Computed values

compound; system; functional; remark; result
bare Ru(0001); "H2O adsorbed on a full inhibitor layer of (dimethylamino)trimethylsilane (bound by SiMe3(NMe2) → SiC5H14N* + ½ H2; 1.9 per nm²), 1.57 nm² cell, gas at 10 Pa"; transition-state theory on rev-vdW-DF2//r2SCAN+rVV10; r2SCAN+rVV10 missed its lab check on layers' densities and losses; log10 of the equilibrium fractional coverage by the intact molecule at 250 °C, ignoring reactions -8.4
OH-terminated amorphous SiO₂ (4.1 OH nm⁻²); "TaCl5 adsorbed on a full inhibitor layer of (dimethylamino)trimethylsilane (bound by SiMe3(NMe2) + H* → SiC3H9* + C2H7N; 2.8 per nm²), less one molecule per cell,, supercell area 1.45 nm², p_gas = 10 Pa"; transition-state theory on rev-vdW-DF2//r2SCAN+rVV10; "not checked against measurements; one patch of a glass that a learned potential made; the slab has a lower form; with estimated vibrations"; log10 of the equilibrium fractional coverage by the intact molecule at 400 °C, ignoring reactions -8.9
amorphous Si₃N₄ with surface densities of 4.3 NH₂ and 4.3 NH per nm²; tricarbonyl(cycloheptatriene)molybdenum adsorbed, supercell area 1.16 nm², p_gas = 10 Pa; transition-state theory on r2SCAN+rVV10; "not checked against measurements; one patch of a glass that a learned potential made; the slab has a lower form"; log10 of the equilibrium fractional coverage by the intact molecule at 250 °C, ignoring reactions -5.8
OH-terminated amorphous HfO₂ (6.7 OH nm⁻²); "(cyclopentadienyl)tris(dimethylamido)hafnium adsorbed on a full inhibitor layer of HCOOH (bound by HCOOH + OH* → CHO2* + H2O; 6.7 per nm²), less one molecule per cell,, supercell area 1.19 nm², p_gas = 10 Pa"; transition-state theory on optB88-vdW//r2SCAN+rVV10; "not checked against measurements; one patch of a glass that a learned potential made; with estimated vibrations"; log10 of the equilibrium fractional coverage by the intact molecule at 250 °C, ignoring reactions -4.1
OH-terminated amorphous Al₂O₃ (7.2 OH nm⁻²); (benzene)(1,3-cyclohexadiene)ruthenium adsorbed, supercell area 1.11 nm², p_gas = 10 Pa; transition-state theory on optB88-vdW//r2SCAN+rVV10; "not checked against measurements; includes a surface proton's move; one patch of a glass that a learned potential made; the slab has a lower form"; log10 of the equilibrium fractional coverage by the intact molecule at 250 °C, ignoring reactions -3.9
clean tungsten (110) surface; "MoOF4 adsorbed on a full inhibitor layer of acetic acid (bound by AcOH → C2H3O2* + ½ H2; 7.4 per nm²), less one molecule per cell,, supercell area 1.48 nm², p_gas = 10 Pa"; transition-state theory on r2SCAN+rVV10; "not checked against measurements; the inhibitors move aside, over an unknown barrier; with estimated vibrations"; log10 of the equilibrium fractional coverage by the intact molecule at 400 °C, ignoring reactions 0.0